Computed values

Compound, System, Method, Remark, "Ionization potential, face with the higher vacuum level before doping [eV]", IP (face with the lower vacuum level prior to doping) [eV], "EA, face with the higher undoped vacuum level [eV]", EA on the side with the lower vacuum level before dopant incorporation [eV], Calculated energy band gap (counting any surface states) [eV]
"t-Hf0.5Zr0.5O2 (101) slab in vacuum (P42/nmc, 6 cation layers)", "indexed on a 3.6 × 3.6 × 5.2 Å cell, Hf and Zr in alternate planes, with 2 H2O taken up on each face, doped with 2 N for O and 1 O vacancy per 45 Å² cell, dopants in the second cation layer at the face with the higher vacuum level before doping", r²SCAN+rVV10, not checked against measurements; includes a lasting rearrangement of the host; sensitive to the arrangement of H; the k-mesh can miss a band edge, 5.49, 6.29, 1.79, 2.60, 3.69